Calculated properties

PBEsol gives an intermetallic YPtGa(101̄0) slab in No. 189 (t_film = 6.3 Å) an E_vac − EF of 3.14 eV.
PBEsol gives the (10-10) surface of ScHf5 in P-62m (14.3 Å film) an E_vac − EF of 3.29 eV.
PBEsol predicts that a NbGeSb(100) slab in No. 129 (t_film = 5.5 Å) has an E_vac − EF of 4.43 eV.
PBE predicts that a (001)-oriented film of RuCoSi₂ (ruthenium cobalt silicide) (thickness ~9 Å, Ni replacing the outermost Ru atoms) has an E_vac − EF of 4.62 eV.
PBEsol gives the (110) surface of fluorite-type Al2Cu in Fm-3m (8.1 Å film) an E_vac − EF of 4.60 eV.
LDA predicts that an intermetallic PtCuSn₂(101̄0) slab in No. 164 (t_film = 7.0 Å) has an E_vac − EF of 4.49 eV.
LDA predicts that the (010) surface plane of TiIrSi (titanium iridium silicide) in No. 62 (t_film = 3.8 Å) has an E_vac − EF of 4.61 eV.
PBE gives the (100) surface plane of Cs₅Sr₂BiSb₂ (cesium strontium bismuth antimonide) in No. 107 (t_film = 9.0 Å) (remark: doubtful: the cell's symmetry or starting geometry may have kept it from a lower structure) an E_vac − EF of 2.07 eV.
PBEsol predicts that the (010) surface of WMn in Cmmm (12.8 Å film) has an E_vac − EF of 4.86 eV.
r2SCAN predicts that a 2D form of WTe₂ (tungsten telluride) (remark: doubtful) has an E_vac − EF of 4.50 eV.
r2SCAN gives the (110) surface of B2 TiRu in Pm-3m (10.8 Å film) an E_vac − EF of 4.58 eV.
r2SCAN gives a sheet of Sn2GeTe5Se (remark: doubtful) an E_vac − EF of 5.21 eV.
PBE gives the (101̄0) surface plane of ZrV₂N₃ (zirconium vanadium nitride) in No. 164 (t_film = 7.8 Å) an E_vac − EF of 4.42 eV.
PBE predicts that a Pb₂SSe(100) slab in No. 59 (t_film = 6.5 Å) has an E_vac − EF of 4.34 eV.
optB88-vdW predicts that a 2D form of ZrSnS₂Se₂ in No. 6 (2-layer-thick film) (remark: doubtful) has an E_vac − EF of 6.11 eV.
optB86b-vdW predicts that a Ta₂AsP(100) slab in No. 44 (t_film = 10.1 Å) has an E_vac − EF of 4.88 eV.